According to PBEsol, pyroxene-type BiGaO3 (uniaxial strain ε = +1.2% along [001]) has an energy relative to the unstrained cell of 0.390 meV/atom and a uniaxial stress, positive in tension of 0.752 GPa.
At the PBE0 level, Al2BP3 (P3m1) (at 1.5 GPa) shows a calculated smallest direct gap of 2.844 eV.